Calculated properties

orthorhombic Ag5 Au3 Ba2 (Ibam); DFT-r2SCAN; Ba 5p electron count per atom (filled states) 6.0; DOS-weighted average of E − EF over occupied Ba 5p states -13.93 eV; Ag 4d electron count per atom (filled states) 9.9; DOS-weighted average of E − EF over occupied Ag 4d states -4.70 eV; Au 5d electron count per atom (filled states) 9.8; DOS-weighted average of E − EF over occupied Au 5d states -4.33 eV
rhombohedral Eu1 F6 Pu1 (R-3m); r²SCAN+U; Eu 5d electron count per atom (filled states) 0.7; DOS-weighted average of E − EF over occupied Eu 5d states -5.70 eV; Eu 4f electron count per atom (filled states) 6.5; DOS-weighted average of E − EF over occupied Eu 4f states -0.81 eV; Pu 6d electron count per atom (filled states) 0.9; DOS-weighted average of E − EF over occupied Pu 6d states -5.81 eV
orthorhombic Ba4 In1 O8 Ta1 (Cmmm); DFT-r2SCAN; Ta 5d electron count per atom (filled states) 2.4; centroid of the occupied Ta 5d PDOS (E_VBM = 0) -3.35 eV; O 2p electron count per atom (filled states) 5.2; centroid of the occupied O 2p PDOS (E_VBM = 0) -1.57 eV
orthorhombic (H3O)NO3·2H2O (P212121); r²SCAN+rVV10; N 2p electron count per atom (filled states) 1.8; centroid of the occupied N 2p PDOS (E_VBM = 0) -7.46 eV; H 1s electron count per atom (filled states) 0.4; centroid of the occupied H 1s PDOS (E_VBM = 0) -7.22 eV; O 2p electron count per atom (filled states) 4.7; centroid of the occupied O 2p PDOS (E_VBM = 0) -3.59 eV
orthorhombic Ni4 Rh1 Y1 (Cmmm); DFT-r2SCAN; Y 4d electron count per atom (filled states) 2.2; DOS-weighted average of E − EF over occupied Y 4d states -2.72 eV; Ni 3d electron count per atom (filled states) 8.8; DOS-weighted average of E − EF over occupied Ni 3d states -1.96 eV; Rh 4d electron count per atom (filled states) 8.4; DOS-weighted average of E − EF over occupied Rh 4d states -2.63 eV
monoclinic B1 Cl1 F4 O2 (Cc); r²SCAN+rVV10; F 2p electron count per atom (filled states) 5.5; centroid of the occupied F 2p PDOS (E_VBM = 0) -1.82 eV
C7H8N4S (P21); r²SCAN+rVV10; S 3p electron count per atom (filled states) 4.4; centroid of the occupied S 3p PDOS (E_VBM = 0) -1.43 eV
monoclinic Ag1 As1 S2 (Cc); DFT-r2SCAN; Ag 4d electron count per atom (filled states) 9.9; centroid of the occupied Ag 4d PDOS (E_VBM = 0) -3.21 eV; As 4s electron count per atom (filled states) 1.8; centroid of the occupied As 4s PDOS (E_VBM = 0) -10.73 eV; As 4p electron count per atom (filled states) 2.7; S 3p electron count per atom (filled states) 4.6
monoclinic Ba3 Mo1 O6 (P21/c); DFT-r2SCAN; Ba 5p electron count per atom (filled states) 5.9; centroid of the occupied Ba 5p PDOS (E_VBM = 0) -10.72 eV; Mo 4d electron count per atom (filled states) 3.4; centroid of the occupied Mo 4d PDOS (E_VBM = 0) -3.71 eV; O 2p electron count per atom (filled states) 5.1; centroid of the occupied O 2p PDOS (E_VBM = 0) -1.65 eV
monoclinic S6 Sr5 Y1 (C2/m); r²SCAN+rVV10; Y 4d electron count per atom (filled states) 1.9; S 3p electron count per atom (filled states) 5.3; DOS-weighted average of E − EF over occupied S 3p states -4.49 eV
orthorhombic C14H18N3OP (Cmc21); r²SCAN+rVV10; O 2p electron count per atom (filled states) 5.0; centroid of the occupied O 2p PDOS (E_VBM = 0) -3.49 eV; N 2p electron count per atom (filled states) 3.8; centroid of the occupied N 2p PDOS (E_VBM = 0) -5.22 eV
orthorhombic Li1 N2 Pt1 Sr2 (Pmmm); DFT-r2SCAN; Pt 5d electron count per atom (filled states) 8.6; DOS-weighted average of E − EF over occupied Pt 5d states -3.97 eV; N 2p electron count per atom (filled states) 4.6; DOS-weighted average of E − EF over occupied N 2p states -2.90 eV
triclinic Br3 Fe1 H4 N1 (P1); r²SCAN+U+rVV10; N 2p electron count per atom (filled states) 4.2; centroid of the occupied N 2p PDOS (E_VBM = 0) -8.51 eV; H 1s electron count per atom (filled states) 0.5; centroid of the occupied H 1s PDOS (E_VBM = 0) -8.51 eV; Fe 3d electron count per atom (filled states) 6.2; centroid of the occupied Fe 3d PDOS (E_VBM = 0) -3.44 eV
triclinic C36H12F4N4 (P-1); r²SCAN+rVV10; C 2p electron count per atom (filled states) 2.6; centroid of the occupied C 2p PDOS (E_VBM = 0) -5.28 eV; H 1s electron count per atom (filled states) 0.7; centroid of the occupied H 1s PDOS (E_VBM = 0) -5.90 eV; N 2p electron count per atom (filled states) 3.4; centroid of the occupied N 2p PDOS (E_VBM = 0) -3.73 eV
cubic Ag1 Cu1 In1 La1 (F-43m); DFT-r2SCAN; La 5d electron count per atom (filled states) 2.6; DOS-weighted average of E − EF over occupied La 5d states -2.11 eV; La 4f electron count per atom (filled states) 0.1; DOS-weighted average of E − EF over occupied La 4f states -2.03 eV; Cu 3d electron count per atom (filled states) 9.7; DOS-weighted average of E − EF over occupied Cu 3d states -2.61 eV
tetragonal Au2 Pt1 Zn1 (P4mm); DFT-r2SCAN; Pt 5d electron count per atom (filled states) 9.2; DOS-weighted average of E − EF over occupied Pt 5d states -3.05 eV; Au 5d electron count per atom (filled states) 9.8; DOS-weighted average of E − EF over occupied Au 5d states -4.52 eV; Zn 3d electron count per atom (filled states) 10; DOS-weighted average of E − EF over occupied Zn 3d states -7.57 eV
orthorhombic Nb14 Pd1 Ta1 (Cmmm); DFT-r2SCAN; Ta 5d electron count per atom (filled states) 4.0; DOS-weighted average of E − EF over occupied Ta 5d states -1.66 eV; Nb 4d electron count per atom (filled states) 4.2; DOS-weighted average of E − EF over occupied Nb 4d states -1.71 eV; Pd 4d electron count per atom (filled states) 9.1; DOS-weighted average of E − EF over occupied Pd 4d states -3.91 eV
rhombohedral Br8 Cd1 Cs3 In3 (R-3m); r²SCAN+rVV10; In 5p electron count per atom (filled states) 0.8; Br 4p electron count per atom (filled states) 5.6; centroid of the occupied Br 4p PDOS (E_VBM = 0) -2.12 eV
monoclinic Ag3 Ni1 O8 P2 (C2/m); r²SCAN+U; O 2p electron count per atom (filled states) 5.1; DOS-weighted average of E − EF over occupied O 2p states -3.85 eV
LaNi9Ge2 (I41/amd); DFT-r2SCAN; La 5d electron count per atom (filled states) 2.4; DOS-weighted average of E − EF over occupied La 5d states -2.81 eV; La 4f electron count per atom (filled states) 0.2; DOS-weighted average of E − EF over occupied La 4f states -1.81 eV; Ni 3d electron count per atom (filled states) 8.9; DOS-weighted average of E − EF over occupied Ni 3d states -1.84 eV
monoclinic Ag2 Ca8 Rh1 (C2/m); DFT-r2SCAN; Rh 4d electron count per atom (filled states) 9.2; DOS-weighted average of E − EF over occupied Rh 4d states -1.95 eV; Ag 4d electron count per atom (filled states) 9.9; DOS-weighted average of E − EF over occupied Ag 4d states -5.09 eV
rhombohedral Ni3 O24 P6 Sb2 V1 (R3); r²SCAN+U; Ni 3d electron count per atom (filled states) 8.2; centroid of the occupied Ni 3d PDOS (E_VBM = 0) -2.50 eV; V 3d electron count per atom (filled states) 2.9; centroid of the occupied V 3d PDOS (E_VBM = 0) -4.89 eV; Sb 5s electron count per atom (filled states) 1.6; centroid of the occupied Sb 5s PDOS (E_VBM = 0) -6.86 eV
PbFe3(PO4)(SO4)(OH)6 (R3m); r²SCAN+U; O 2p electron count per atom (filled states) 5.0; centroid of the occupied O 2p PDOS (E_VBM = 0) -3.15 eV
B2 RhAl (Pm-3m); DFT-r2SCAN; Rh 4d electron count per atom (filled states) 8.5; DOS-weighted average of E − EF over occupied Rh 4d states -3.64 eV; Al 3p electron count per atom (filled states) 2.0; DOS-weighted average of E − EF over occupied Al 3p states -4.92 eV
triclinic Ag2 Cl8 Ir1 Rb1 (P-1); r²SCAN+rVV10; Cl 3p electron count per atom (filled states) 5.4; DOS-weighted average of E − EF over occupied Cl 3p states -2.80 eV
triclinic C8H20N6O4S2 (P-1); r²SCAN+rVV10; C 2p electron count per atom (filled states) 2.5; centroid of the occupied C 2p PDOS (E_VBM = 0) -5.40 eV; H 1s electron count per atom (filled states) 0.6; centroid of the occupied H 1s PDOS (E_VBM = 0) -6.89 eV; O 2p electron count per atom (filled states) 4.7; centroid of the occupied O 2p PDOS (E_VBM = 0) -3.63 eV
monoclinic Au5 In4 Ni1 (C2/m); DFT-r2SCAN; In 5p electron count per atom (filled states) 2.0; DOS-weighted average of E − EF over occupied In 5p states -3.65 eV
tetragonal Cu1 Fe1 Pt2 (I4/mmm); DFT-r2SCAN; Fe 3d electron count per atom (filled states) 6.4; DOS-weighted average of E − EF over occupied Fe 3d states -3.84 eV; Pt 5d electron count per atom (filled states) 9.1; DOS-weighted average of E − EF over occupied Pt 5d states -3.59 eV; Cu 3d electron count per atom (filled states) 9.7; DOS-weighted average of E − EF over occupied Cu 3d states -2.60 eV
rhombohedral Cs3 Np1 Pr3 S8 (R-3m); r²SCAN+rVV10; S 3p electron count per atom (filled states) 4.8; centroid of the occupied S 3p PDOS (E_VBM = 0) -1.67 eV
tetragonal Ga1 Rh2 Sc1 (P4/mmm); DFT-r2SCAN; Sc 3d electron count per atom (filled states) 1.8; DOS-weighted average of E − EF over occupied Sc 3d states -3.08 eV; Rh 4d electron count per atom (filled states) 8.4; DOS-weighted average of E − EF over occupied Rh 4d states -2.85 eV; Ga 4s electron count per atom (filled states) 1.1; DOS-weighted average of E − EF over occupied Ga 4s states -7.61 eV
monoclinic Ba1 O6 V1 W1 (C2); r²SCAN+U; Ba 5p electron count per atom (filled states) 5.9; centroid of the occupied Ba 5p PDOS (E_VBM = 0) -11.49 eV; V 3d electron count per atom (filled states) 2.9; centroid of the occupied V 3d PDOS (E_VBM = 0) -3.54 eV; W 5d electron count per atom (filled states) 2.9; centroid of the occupied W 5d PDOS (E_VBM = 0) -5.59 eV
tetragonal Ru1 Sb2 Zr5 (I4/mcm); DFT-r2SCAN; Zr 4d electron count per atom (filled states) 3.1; DOS-weighted average of E − EF over occupied Zr 4d states -1.89 eV; Ru 4d electron count per atom (filled states) 7.2; DOS-weighted average of E − EF over occupied Ru 4d states -2.63 eV; Sb 5s electron count per atom (filled states) 1.5; DOS-weighted average of E − EF over occupied Sb 5s states -10.29 eV